Simulation summary

orthorhombic BaYbLuNiO<sub>5</sub> (No. 44); v2-sregTM (remark: 4f moments left out); total magnetic moment per atom: 0.22 μB/atom
orthorhombic Mn<sub>2</sub>CoNi<sub>3</sub>Au<sub>2</sub>N (No. 42); DFT-HSE06; total magnetic moment per atom: 1.39 μB/atom
LiTl<sub>2</sub>TiCl<sub>6</sub>, (10-10) surface slab, about 12 Å thick (on the ordered crystal's own axes); DFT-PBEsol; total magnetic moment per atom: 0.10 μB/atom
tetragonal U<sub>2</sub>Pd<sub>2</sub>In (No. 127); DFT-PBEsol; total magnetic moment per atom: 0.84 μB/atom